Computed values

[r2SCAN] Ba2CsNb2O10Ta [#123]: formation energy = -3.10 eV per atom
[r2SCAN] InS6Sc8Se6 [#164]: formation energy = -1.91 eV per atom
[r2SCAN] FeNi2V5 [#115]: formation energy = -0.13 eV per atom
[r2SCAN] Na2S·5H2O [#63]: formation energy = -1.11 eV per atom [experiment: formation enthalpy = -452.7 kcal/mol for Na2S(H2O)5 (298 K)]
[r2SCAN] Cu31Ga14Zn6 [#160]: formation energy = -0.09 eV per atom
[r²SCAN+U] La2Mo2O9 [P-1]: formation energy = -2.82 eV per atom
[r2SCAN] C3Ti2V [#71]: formation energy = -0.83 eV per atom
[r2SCAN] Hf3FeSi3 [Cmcm]: formation energy = -0.78 eV per atom
[r2SCAN] B2TeO6 [P-3]: formation energy = -1.80 eV per atom
[PBEsol] N7Ti8 [#212]: formation energy = -1.87 eV per atom
[r2SCAN] Pt2Ti [#71]: formation energy = -0.94 eV per atom
[r2SCAN] CuO9V3 [#188]: formation energy = -2.04 eV per atom
[r2SCAN] Cu4Lu5N20Zr10 [#12]: formation energy = -1.54 eV per atom
[r2SCAN] CeSe3Tb [#62]: formation energy = -2.23 eV per atom
[r2SCAN] Ca7F48LiMg16 [#1]: formation energy = -3.83 eV per atom
[PBEsol] CsHf2N6YZr2 [#164]: formation energy = -1.64 eV per atom
[r2SCAN] BeS2Sr [#122]: formation energy = -1.68 eV per atom
[r2SCAN] AlGe2IrNi [#99]: formation energy = -0.31 eV per atom
[r²SCAN+rVV10] Cu2CdSnSe3S [Cm]: formation energy = -0.46 eV per atom
[r²SCAN+rVV10] Cs3SeTe [#174]: formation energy = -1.24 eV per atom
[HSE06] ZnIn2SnN4 [I-42m]: formation energy = 0.07 eV per atom
[HSE06] O4PtZn2 [#74]: formation energy = -1.11 eV per atom
[r²SCAN+U] AlFeO11Si4 [#1]: formation energy = -2.90 eV per atom
[HSE06] AsDyOZn [#186]: formation energy = -1.84 eV per atom
[r2SCAN] Al2Nb6O11 [P-3m1]: formation energy = -2.73 eV per atom
[r2SCAN] Al10Ga4O32Sr12Te [#82]: formation energy = -3.03 eV per atom
[PBEsol] AuC2SbTa3 [#11]: formation energy = -0.51 eV per atom
[PBEsol] Ti9VB2Sb6 [P312]: formation energy = -0.64 eV per atom
[r2SCAN] antiferrodistortive europium(II) titanate: formation energy = -3.47 eV per atom
[r2SCAN] Cr2O6Pd [#10]: formation energy = -1.59 eV per atom
[r²SCAN+rVV10] Ba16Hf8S35 [#5]: formation energy = -2.13 eV per atom
[r²SCAN+rVV10] Cu2NiSn3S8 [R-3m]: formation energy = -0.53 eV per atom